When one impact of a neutral 5 eV Cl atom on rearranged form of amorphous Si3N4 with NH2 and NH (incident along the normal, on a line that passes 1.12 Å from N 4.2 Å below the top and 0.41 Å from Si 5.2 Å below the top, slab at 0 K) is calculated with r²SCAN molecular dynamics (remark: one trajectory, not a mean; a learned potential made the glass), the max. recoil KE of any H slab atom is 0.11 eV.